crystal & system & method & remark & polar soft-mode frequency ω$_{SM}$ along a [cm⁻¹] & soft phonon frequency for polarization along b [cm⁻¹] & soft-mode frequency along the c axis [cm⁻¹] & relative contribution of the soft mode to the lattice dielectric constant along a & fraction of the b-axis ionic permittivity due to the soft mode & ratio of the soft-mode dielectric strength to the ionic permittivity along c \\
\hline
(110) SrO/BaO superlattice in the rock-salt structure & 3 and 1 cation planes in turn, stress-free, space group Pmmm, pseudocubic axes a ≤ b & r²SCAN+rVV10 & this method missed its lab check & 68 & 68 & 154 & 0.22 & 0.22 & 0.65 \\
SrTiO$_{3}$ (perovskite, 8 f.u.) with Y-for-Ti substitution (×2) and O vacancy (×1) & stress-free P1 cell, most stable ordering found, pseudocubic frame with a ≤ b ≤ c & DFT-LDA & the same calculation in r2SCAN+rVV10 missed its lab check; the cell is polar, so this may be a frozen ferroelectric's response; omits the quantum motion that keeps real SrTiO3 non-polar & 212 & 162 & 166 & 0.10 & 0.14 & 0.10 \\
KTaO$_{3}$ (perovskite) & stress-free, space group Pm-3m, pseudocubic axes a ≤ b ≤ c & GGA-PBEsol & the same calculation in r2SCAN+rVV10 missed its lab check; the soft mode is very sensitive to the pseudopotentials & 74 & 72 & 72 & 0.97 & 0.97 & 0.97 \\
anatase TiO$_{2}$ supercell of 8 formula units with 1 Ti replaced by Y and 1 Li added interstitially & most stable arrangement identified, P1 cell fully relaxed at 0 GPa, ideal anatase axis convention with a ≤ b & GGA-PBEsol & the same calculation in r2SCAN+rVV10 missed its lab check; functionals give different space groups; the cell is polar, so this may be a frozen ferroelectric's response & 247 & 118 & 273 & 0.29 & 0.30 & 0.12 \\
anatase TiO2 with 1 Al for Ti and 1 Ta for Ti in 8 formula units & lowest arrangement found, stress-free, space group P-42m, the ideal anatase cell's axes a ≤ b & GGA-PBEsol & the same calculation in r2SCAN+rVV10 missed its lab check & 212 & 212 & 347 & 0.36 & 0.36 & 0.86 \\
Ruddlesden–Popper (RP) compound Sr$_{3}$Zr$_{2}$O$_{7}$ & stress-free crystal, space group 36 (Cmc21), undistorted RP cell directions, a no longer than b & DFT-LDA & the same calculation in r2SCAN+rVV10 missed its lab check & 144 & 144 & 159 & 0.16 & 0.16 & 0.16 \\
periodic anatase TiO$_{2}$/SiO$_{2}$ (001) heterostructure & alternating 2 and 2 cation layers, stress-free, space group P21/m, axes of the ideal anatase cell with a ≤ b & r²SCAN+rVV10 & this method missed its lab check & 423 & 426 & 502 & 0.23 & 0.56 & 0.73 \\
GdScO$_{3}$ (perovskite) & (001) layer biaxially strained by -1%, P21/m space group, pseudocubic a axis no longer than b & r²SCAN+rVV10 & this method missed its lab check; r2SCAN+rVV10 missed a lab check of how strain shifts anatase's soft mode & 174 & 131 & 174 & 0.25 & 0.57 & 0.30 \\
perovskite CaGeO3 & stress-free, space group Pnma, pseudocubic axes a ≤ b ≤ c & r²SCAN+rVV10 & this method missed its lab check & 225 & 290 & 290 & 0.25 & 0.25 & 0.25 \\
rutile-structured TiO$_{2}$ with 2 yttrium substituted for titanium and 1 missing oxygen atom per 8 formula units & lowest arrangement found, (110) film clamped to the lattice of SnO2, space group Imm2, the ideal rutile cell's axes a ≤ b & GGA-PBEsol & the same calculation in r2SCAN+rVV10 missed its lab check; for one orientation of the dopants; r2SCAN+rVV10 missed a lab check of how strain shifts anatase's soft mode; undoped rutile TiO2 comes out much too soft & 85 & 85 & 80 & 0.10 & 0.10 & 0.44 \\
perovskite CaZrO3 & (001) film at -2% biaxial strain, space group P21/m, pseudocubic axes a ≤ b & GGA-PBEsol & the same calculation in r2SCAN+rVV10 missed its lab check; r2SCAN+rVV10 missed a lab check of how strain shifts anatase's soft mode & 206 & 82 & 114 & 0.22 & 0.42 & 0.27 \\
(110) MgO/BeO superlattice in the rock-salt structure & 7 and 1 cation planes in turn, stress-free, space group Pm, pseudocubic axes a ≤ b & r²SCAN+rVV10 & this method missed its lab check & 422 & 422 & 390 & 0.25 & 0.25 & 0.11 \\
rutile TiO2 with 1 Pb for Ti and 2 Ta for Ti in 8 formula units & lowest arrangement found, stress-free, space group Cm, the ideal rutile cell's axes a ≤ b & DFT-LDA & the same calculation in r2SCAN+rVV10 missed its lab check; the cell is polar, so this may be a frozen ferroelectric's response; undoped rutile TiO2 comes out much too soft & 208 & 208 & 96 & 0.26 & 0.26 & 0.14 \\
anatase TiO2 with 1 Be for Ti and 2 interstitial H in 16 formula units & lowest arrangement found, stress-free, space group P1, the ideal anatase cell's axes a ≤ b & GGA-PBEsol & the same calculation in r2SCAN+rVV10 missed its lab check & 227 & 203 & 317 & 0.16 & 0.12 & 0.15 \\
rutile modification of TiO$_{2}$ & (111) film, in-plane lattice parameters shifted 25% of the way to those of MoO$_{2}$, space group C2/c, axes a ≤ b as in the ideal rutile cell & GGA-PBEsol & the same calculation in r2SCAN+rVV10 missed its lab check; r2SCAN+rVV10 missed a lab check of how strain shifts anatase's soft mode; undoped rutile TiO2 comes out much too soft & 95 & 95 & 72 & 0.21 & 0.21 & 0.46 \\
rutile TiO2 with 1 Zn for Ti and 1 O vacancy in 16 formula units & lowest arrangement found, stress-free, space group Cm, the ideal rutile cell's axes a ≤ b & GGA-PBEsol & the same calculation in r2SCAN+rVV10 missed its lab check; the cell is polar, so this may be a frozen ferroelectric's response; undoped rutile TiO2 comes out much too soft & 51 & 51 & 51 & 0.49 & 0.49 & 0.21 \\